DFT results

## Ta solute at the Σ5(310)[001] STGB in bcc Mo, one solute atom per 0.78 nm²
r²SCAN results
remark: not checked against measurements
FS segregation energy with the solute staying at the site exposed by cleavage, substitutional site in bulk Mo as zero (negative = bound): 0.15 eV